Simulation summary

Within HSE06, LaAlO3 (lanthanum aluminate) (space group No. 74) is found to have a calculated largest E_g near the Fermi energy of 5.220 eV and a calculated ε(lowest unoccupied) − ε(highest occupied) of 5.220 eV. Experimentally, LaAlO3 (perovskite) has a band gap of 5.6 eV (d-state bandgap).
Within evGW0@r2SCAN, a neutral As-on-Al antisite defect in GaAlPAs (space group No. 156) (36-atom cell) is found to have a calculated largest E_g near the Fermi energy of 0.989 eV and a calculated ε(lowest unoccupied) − ε(highest occupied) of 0.989 eV.
Within HSE06+SOC, Nb at the Sn position in LN-type zinc metastannate (25% Nb) (remark: doubtful: the moment doesn't fit the electron count, so bands are partly filled on this k-mesh) is found to have a calculated largest E_g near the Fermi energy of 3.538 eV, a calculated ε(lowest unoccupied) − ε(highest occupied) of 0.000 eV, a M_tot per cell of 0.749 μ_B, a largest atomic spin magnetic moment of 0.573 μ_B and a largest single-atom μ_orb (magnitude) of 0.448 μ_B. In the lab, undoped ZnSnO3 (R3c) shows a band gap of 3.4 eV.
sodium palladium hydride (Na2PdH4) (space group No. 139) was studied in r2SCANh, where its calculated largest E_g near the Fermi energy equals 3.242 eV and its calculated ε(lowest unoccupied) − ε(highest occupied) equals 3.242 eV.
Te at the S position (site 2 of 2) in ordered SnS1.5Se0.5 (space group No. 5) (1 in 18) was studied in HSE06, where its calculated largest E_g near the Fermi energy equals 2.410 eV and its calculated ε(lowest unoccupied) − ε(highest occupied) equals 2.410 eV.
A neutral Te-on-Se antisite defect in ordered CaTe0.75Se0.25 (space group No. 221) (32-atom cell) was studied in GW (G0W0 from r2SCAN), where its calculated largest E_g near the Fermi energy equals 2.953 eV and its calculated ε(lowest unoccupied) − ε(highest occupied) equals 2.953 eV.
potassium barium uranium oxide (K4BaU3O12) (space group No. 229) was studied in HISS, where its calculated largest E_g near the Fermi energy equals 4.952 eV and its calculated ε(lowest unoccupied) − ε(highest occupied) equals 4.952 eV.
Within r²SCAN, rubidium silver selenide (RbAgSe3) (space group No. 15) is found to have a calculated largest E_g near the Fermi energy of 0.781 eV and a calculated ε(lowest unoccupied) − ε(highest occupied) of 0.781 eV.
A neutral K vacancy defect in rubidium potassium silver phosphide (RbKAgP) (space group No. 11) (32-atom cell) was studied in DSH (remark: doubtful: the k-mesh, or the interpolation on it, may be too coarse), where its calculated largest E_g near the Fermi energy equals 1.555 eV.
Within PBEsol, a neutral Se interstitial in Cs2SeCl6 (cesium hexachloroselenate) (space group No. 225) (36-atom cell) is found to have a calculated largest E_g near the Fermi energy of 0.451 eV and a calculated ε(lowest unoccupied) − ε(highest occupied) of 0.000 eV.
Sb at the Mg position in magnesium vanadium oxide (MgVO3) (space group No. 63) (1 in 6) was studied in r2SCAN+rVV10, where its calculated largest E_g near the Fermi energy equals 1.089 eV and its calculated ε(lowest unoccupied) − ε(highest occupied) equals 1.089 eV.
Ge at the As position in rubidium sodium arsenide (Rb2NaAs) (space group No. 194) (1 in 8) was studied in HSE06 (remark: doubtful: the cells may be in different spin or electronic states, so their differences needn't come from the stated change), where its calculated largest E_g near the Fermi energy equals 0.213 eV.
Within HSE06, N at the O position in BiSeO (space group No. 139) (1 in 10) is found to have a calculated largest E_g near the Fermi energy of 1.136 eV and a calculated ε(lowest unoccupied) − ε(highest occupied) of 0.000 eV.
Within PBEsol, a neutral Al vacancy defect (site 1 of 3) in ordered In0.25Al0.75As (space group No. 24) (32-atom cell) is found to have a calculated largest E_g near the Fermi energy of 0.975 eV and a calculated ε(lowest unoccupied) − ε(highest occupied) of 0.000 eV.
rubidium lanthanum selenide (RbLaSe2) (space group No. 166) was studied in LDA, where its calculated largest E_g near the Fermi energy equals 1.871 eV and its calculated ε(lowest unoccupied) − ε(highest occupied) equals 1.871 eV.
Te substituting for Br in H6AlO4Br (space group C2/c) (1 in 4) was studied in HSE06, where its calculated largest E_g near the Fermi energy equals 2.904 eV, its calculated ε(lowest unoccupied) − ε(highest occupied) equals 1.554 eV, its M_tot per cell equals 1 μ_B and its largest atomic spin magnetic moment equals 0.397 μ_B.